DFT results

We ran DFT-r2SCAN on interstitial oxygen close to the interface of o-HfO₂(100) with amorphous SiO₂ (5.6 Å into the orthorhombic HfO2 from interface 2, bonded to 3 Hf + 1 O at charge 0, bonded to 3 Hf at charge -2) (remark: one site in one model; the same calculation in HSE06 missed its lab check) and found that its E(0/-2) − E_v, orthorhombic HfO₂ is 1.52 eV.